Computed values

Ba2PtCu (R3m), (11-20) surface, 8.9 Å film
functional: PET-MAD-S 1.6 (machine-learned potential)
surface energy σ: 0.59 J/m^2

2H-barium nickelate (P6_3/mmc), Ta-for-Ni substitution, 1 in 6
functional: r2SCAN
lattice parameter a: 5.705 Å
c: 4.856 Å
avg. dopant–NN distance (6 neighbors): 1.989 Å
relative variation of the volume per atom: 3.629 %

CoSi2TaZr(100) (I-4m2), 5.7 Å film
functional: PBEsol
DOS within ~0.2 eV of E_F: 0.883 states/eV per atom
maximum atom-resolved spin moment: 0.000 Bohr magnetons

Ca3In2Mg3 (P-62m)
functional: PET-OMat-S (machine-learned potential)
remark: without LO-TO splitting
highest-frequency Γ mode without LO–TO splitting: 200 cm-1

Cl6FeFr2Na (Fm-3m)
functional: r2SCAN
formation energy: -1.82 eV per atom

C2In2VZr3 (P3m1), B-for-C substitution (next to 3 V and 3 Zr), 1 in 8
functional: HSE06
remark: doubtful: the cells may be in different spin or electronic states, so their differences needn't come from the stated change
DOS within ~0.4 eV of E_F: 0.251 states/eV per atom
net spin magnetic moment per cell: 2.198 Bohr magnetons

moissanite-6H (silicon carbide), Cu-for-Si substitution (site 1 of 3), 1 in 24
functional: r2SCAN+rVV10
remark: doubtful: the moment doesn't fit the electron count, so bands are partly filled on this k-mesh
net spin magnetic moment per cell: 1.625 Bohr magnetons
maximum atom-resolved spin moment: 0.328 Bohr magnetons

copper metasilicate (Pmma), Sb-for-Cu substitution, 1 in 8
functional: DSH
remark: not the ground state
net spin magnetic moment per cell: 6 Bohr magnetons
maximum atom-resolved spin moment: 0.886 Bohr magnetons

BaIrP (P213), C substituting for P, 1 in 16
functional: HSE06
ΔE_sub: 3.98 eV

In2MnZr6 (P-62m)
functional: MS-B86bl
DOS within ~0.4 eV of E_F: 1.095 states/eV per atom

Cs2TeI4 (I4/mmm), Sb substituting for Te, 1 in 4
functional: PBEsol
net spin magnetic moment per cell: 1 Bohr magnetons
maximum atom-resolved spin moment: 0.486 Bohr magnetons

Pd6SbZr (P4/mmm)
functional: r2SCAN+SOC
DOS within ~0.4 eV of E_F: 0.415 states/eV per atom